DFT results

At the DFT (r2SCAN) level, Sc₃CoPt₂ [Cmmm] shows a bulk modulus B0 of 134 GPa.
According to DFT (r2SCAN), Mn2Co2GeSi [P21/m] has a bulk modulus B0 of 164 GPa.